According to r2SCAN, Sr₃Au₈Sn₃ (space group Immm) has a volumetric mass density of 10.99 g/cc, an energy above the convex hull of competing phases of 55 meV per atom, a cohesive energy Ec of 3.58 eV per atom and a total DOS at the Fermi energy of 0.44 per eV per atom.

According to r2SCAN, Li₃TaTe₄ (space group P4̄3m) has a volumetric mass density of 4.04 g/cc, an energy above the convex hull of competing phases of 37 meV per atom and a cohesive energy Ec of 3.52 eV per atom.

According to r2SCAN, K₂CoMnS₄ (space group P2/m) has a volumetric mass density of 3.36 g/cc, an energy above the convex hull of competing phases of 99 meV per atom, a cohesive energy Ec of 3.61 eV per atom and a total DOS at the Fermi energy of 0.10 per eV per atom.

At the r2SCAN level, Mn₂OsSi (space group F4̄3m) shows a volumetric mass density of 11.19 g/cc, a cohesive energy Ec of 5.08 eV per atom and a total DOS at the Fermi energy of 0.35 per eV per atom.